Simulation summary

self-supporting (110)-cut sheet of orthorhombic HfO2 (polar space group Pmn2_1, No. 31) made up of 5 layers of cations, indexed on a 3.4 × 5.1 × 3.8 Å cell, with 1 HF taken up on each face per 47 Å² cell by PBEsol on r2SCAN+rVV10 geometries (remark: not checked against measurements; sensitive to the arrangement of H) => magnitude of the vacuum-level offset between the two faces 0.00 eV